HSE06 on r2SCAN geometries run on silicon carbide (P6₃mc), Sc_Si at an a-type edge threading dislocation, 4H form, slip vector 1/3⟨11-20⟩ on (11̄00), line sense along [0001], best core structure found by energy, defect repeat distance along the line 10.1 Å (remark: the same calculation in r2SCAN missed its lab check in Si; may not be converged with the cell's size; a better reconstructed core would probably bind less) finished: defect–dislocation interaction energy, attraction counted as positive, Fermi energy 0.97 eV above the valence band edge = 4.15 eV, defect–dislocation interaction energy, attraction counted as positive, Fermi energy 1.89 eV above the valence band edge = 4.11 eV
ωB97M-V//ωB97X-D3(BJ) run on gas-phase dissociative electron attachment e⁻ + Sc(allyl)3 → Sc(allyl)2 + allyl⁻ (remark: not checked against measurements) finished: thermochemical threshold at 0 K = 2.49 eV